Simulation summary

When TiF4 over Ru(0001) partly covered by a (2×2) O adlayer of one-quarter monolayer in hcp threefold hollows (intact molecule, surface coverage 0.99 nm^-2) is calculated with vdW-DF2 (remark: not checked against measurements; a bond of the surface opens), the ΔE_ads (negative means binding) is -0.59 eV.
When SiBr3I on Si-terminated h-MoSi2(10-11) is calculated with RPBE//rev-vdW-DF2 (remark: the same calculation in rev-vdW-DF2 missed its lab check), the binding energy to the surface (negative if bound) is 0.29 eV and the formation energy referenced to gas-phase HBr, SiH4, HI and H2 is -2.26 eV.
We ran r2SCAN+rVV10//rev-vdW-DF2 on the cyclo[C(CH2CH3)(SiI3)CHCHCHCH] ring on Ni-terminated Ni2Si(100), δ phase, axes ordered b < a < c (remark: the same calculation in rev-vdW-DF2 missed its lab check) and found that its binding energy to the surface (negative if bound) is -2.33 eV and its formation energy referenced to gas-phase CH4, SiH4, HI and H2 is 3.54 eV.
When N2O-adsorbed hydroxylated bixbyite Y2O3 (111) surface, 3.1 bridging OH groups/nm² (intact molecule, surface coverage 0.52 nm^-2) is calculated with r2SCAN+rVV10 (remark: not checked against measurements), the ΔE_ads (negative means binding) is -0.39 eV.
We ran RPBE//rev-vdW-DF2 on IrCp(CO)2 adsorbed on Si-terminated IrSi(011) (axes b < a < c) (remark: the same calculation in rev-vdW-DF2 missed its lab check) and found that its binding energy to the surface (negative if bound) is -0.33 eV and its formation energy w.r.t. Ir(s) + CH4(g) + H2O(g) + H2(g) is 10.36 eV.
When CoCp2 adsorbed on amorphous Si3N4 with 4.3 NH2 and 4.3 NH per nm² (intact molecule, surface coverage 0.86 nm^-2) is calculated with r2SCAN+rVV10 (remark: not checked against measurements; one small patch, and a learned potential made the glass; the surface is metastable, as it has a lower form), the ΔE_ads (negative means binding) is -0.72 eV.
When Mo(NMe2)4 adsorbed on dried amorphous SiO2, with strained, exposed Si and 1.4 free OH per nm² (intact molecule, surface coverage 0.69 nm^-2) is calculated with RPBE-D3//r2SCAN+rVV10 (remark: the same calculation in r2SCAN+rVV10 missed its lab check; its spin isn't that in which it was relaxed; not fully relaxed; one small patch, and a learned potential made the glass; the surface is metastable, as it has a lower form; at best metastable, as a reacted form is lower in r2SCAN+rVV10), the ΔE_ads (negative means binding) is -1.52 eV.
We ran rev-vdW-DF2//r2SCAN+rVV10 on SiH3(NiPr2) on clean Si0.5Ge0.5(100)-p(2×2) with buckled dimers (intact molecule, surface coverage 0.82 nm^-2) (remark: the same calculation in r2SCAN+rVV10 missed its lab check; one random arrangement of the alloy) and found that its ΔE_ads (negative means binding) is -0.96 eV.